First-principles data

crystal & system & method & remark & result \\
\hline
clean (111) surface of palladium & C atom (bonded to 3 H and C) of intact adsorbed acetic acid, coverage 0.95 per nm² & r2SCAN ΔSCF on r2SCAN+rVV10 geometries & not checked against measurements & initial-state part of the C 1s XPS chemical shift relative to carbon with 3 H and one C as bonded neighbors in AcOH vapor (work function of the surface before adsorption added) 1.03 eV \\
uncovered, distorted (100) face of TaN in its cubic phase & C atom (bonded to 2 H and 2 C; 2.7 Å above the adsorbate-free surface's top heavy atom) of intact adsorbed BuSH, coverage 0.65 per nm² & r2SCAN ΔSCF on r2SCAN+rVV10 geometries & not checked against measurements; the thin slab distorts; the surface is metastable, as it has a lower form; the slab is probably too thin, so it may be 0.4 eV off & initial-state part of the C 1s shift (relative to C bonded to 2 H and 2 C in gaseous BuSH, 1.52 and 1.53 Å from its heavy neighbours, after adding the adsorbate-free surface's work function) 1.14 eV \\
clean (0001) surface of cobalt & C atom (bonded to 3 H and Al) of intact adsorbed AlMe2Cl, coverage 1.19 per nm² & r2SCAN ΔSCF on r2SCAN+rVV10 geometries & not checked against measurements; partly dissociated, with a bond stretched by over 18%; at best metastable, as a reacted form is lower & initial-state part of the C 1s shift (relative to C bonded to 3 H and Al in gaseous AlMe2Cl, after adding the adsorbate-free surface's work function) 0.55 eV \\